Simulation summary

r2SCAN gives a N-site vacancy adjacent to a substitutional Zn impurity at the Al site (VN–ZnAl) in 2H-AlN (charge -2) (remark: such values missed their lab check) an initial-state ΔEB(N 1s) w.r.t. perfect crystal (avg. of 2 atoms at r = 2.6 Å from defect center, lower-valued of 2 site types at this r) of -1.45 eV, a N 1s BE(defective) − BE(pristine), initial state only, single atom, higher-valued of 2 kinds of site at 2.6 Å from the defect centre of -1.23 eV, an initial-state N 1s core-level binding energy shift relative to the pristine crystal for an atom 3.0 Å from the defect center of -1.22 eV, an initial-state chemical shift of the N 1s binding energy with respect to the defect-free host, averaged over 2 atoms located 3.1 Å from the center of the defect of -0.78 eV, an initial-state chemical shift of the N 1s binding energy with respect to the defect-free host, averaged over 2 atoms located 3.4 Å from the center of the defect of -1.14 eV and an initial-state chemical shift of the N 1s binding energy with respect to the defect-free host, averaged over 2 atoms located 3.5 Å from the center of the defect of -0.75 eV.